First-principles data

| Compound | Space group | Case | Functional | Ionization potential (IP) [eV] |
|---|---|---|---|---|
| CaCoN(101) surface | P42/mmc, #131 | - | DFT-r2SCAN | 2.85 |
| Mn6As2Te3(001) surface | Cmme, #67 | - | r2SCAN+rVV10 | 5.03 |
| Sc3AlN4(01-18) surface | R-3m, #166 | - | DFT-r2SCAN | 3.87 |
| Fe2UO6(11-20) surface | P-31m, #162 | - | DFT-r2SCAN | 6.32 |
| K3LiGe2Si2(001) surface | Pnma, #62 | - | DFT-r2SCAN | 2.39 |
| Y3CuTe5(010) surface | Pbam, #55 | - | DFT-r2SCAN | 5.27 |
| SrO2 | P63/mmc | (10-11) surface | DFT-r2SCAN | 3.46 |
| Cs4SnTe4(100) surface | P-43m, #215 | - | r2SCAN+rVV10 | 3.95 |
| PbMnGeO4 | Pnma | (100) surface | r2SCAN+U+rVV10 | 4.37 |
| Ca2MgS3(101) surface | Pnma, #62 | - | DFT-r2SCAN | 4.87 |
| RbTlBr4(001) surface | I41/a, #88 | - | r2SCAN+rVV10 | 7.23 |
| BeB4O6(OH)2(100) surface | P21, #4 | - | DFT-r2SCAN | 8.72 |
| Al2SiO5(110) surface | Pnnm, #58 | - | DFT-r2SCAN | 7.75 |
| Al2O3(112) surface | P2/m, #10 | - | DFT-r2SCAN | 7.18 |
| Be5BO5N(11-20) surface | P3m1, #156 | - | DFT-r2SCAN | 5.77 |
| Pt2MoO7(001) surface | P21/c, #14 | - | DFT-PBEsol | 6.97 |